the reaction Si(OH)3(CH3) + H3PO4 → Si(OH)2(CH3)(OP(O)(OH)2) + H2O in aqueous solution (purely implicit solvation in pure water, undissociated molecules at 1 M) was studied in ωB97M-V/SMD//B3LYP-D4 (remark: checked against only a few measurements), where its Gibbs energy of reaction at 25 °C equals 0.2 kJ/mol and its electronic energy of reaction equals -18.5 kJ/mol. Within LDA, layered hexagonal (held flat) AlN with Sc on 8.33% of the cation sites (clamped to the wurtzite phase's (0001) plane at +3% biaxial strain, one quasi-random Al44Sc4N48 cell) (remark: the same calculation in HSE06 missed its lab check) is found to have a calculated band gap (counting any defect levels) of 2.57 eV.